First-principles data

[ωB97X-D3(BJ)] transition state for the gas-phase protolysis reaction Ga(C₂H₅)F₂ + HF → GaF₃ + C₂H₆, along the singlet reaction coordinate: length of the breaking Ga–C bond = 2.09 Å, Mayer bond order of the breaking Ga–C bond = 0.68, length of the breaking H–F bond = 1.18 Å, Mayer bond order of the breaking H–F bond = 0.42, distance between the Ga and F atoms of the bond being made = 1.96 Å, Ga–F Mayer bond order (forming bond) = 0.51